Calculated properties

MnTaV2O8 (space group Cmmm)
functional: r2SCAN
cohesive energy with SOC: 6.20 eV per atom

Y6WO12 (space group R-3)
functional: r2SCAN
cohesive energy with SOC: 7.11 eV per atom